compound, system, theory, remark, result
gaseous HfEt(NMe2)⁻, "doublet, anion of: (dimethylamido)(ethyl)hafnium", ωB97X-D3(BJ), more diffuse functions might bind the anion more, r(Hf-C) (center to ligand) 2.237 angstrom; distance between Hf and N 2.068 angstrom; angle between the Hf–C and Hf–N bonds 130 degrees
CH2CCCH on the (211) surface of rhodium, -, optB88-vdW//rev-vdW-DF2, the same calculation in rev-vdW-DF2 missed its lab check, "E_f (vs. CH4(g), H2(g)) 3.76 eV"
"Ir(CH2CHCH2)(CO)* → Ir(CH2CHCH2)* + CO* step on the Si-terminated IrSi(011) surface, indexed with b < a < c", -, harmonic transition-state theory on r2SCAN+rVV10//rev-vdW-DF2, "the same calculation in rev-vdW-DF2 missed its lab check on barriers; the barrier may be too low, as DFT didn't follow the whole path", "base-10 logarithm of the forward reaction rate constant in s⁻¹ at 200 °C 3.5; base-10 logarithm of the forward reaction rate constant in s⁻¹ at 300 °C 5.2; base-10 logarithm of the forward reaction rate constant in s⁻¹ at 400 °C 6.3; lg(k_rev/s⁻¹) at 300 °C, site-normalised, unit coverages 7.6"
amorphous Si3N4 with 4.3 NH2 and 4.3 NH per nm², "reaction [C6H5O]* + MoO2Cl2 → Cl* + [C6H5O]MoO2Cl at a full inhibitor layer of phenol (bound by phenol → C6H5O* + H*; 1.7 per nm²), 1.16 nm² cell, gas at 10 Pa", transition-state theory on rev-vdW-DF2//r2SCAN+rVV10, not checked against measurements; its edge-sharing tetrahedra may be unusually reactive; one patch of a glass that a learned potential made; the slab has a lower form; with estimated vibrations, "log10(r_net / s⁻¹) per site at 250 °C, competing reactions neglected -7.6; log10(r_net / s⁻¹) per site at 400 °C, competing reactions neglected -6.0; log10(r_net / s⁻¹) per site at 550 °C, competing reactions neglected -4.9"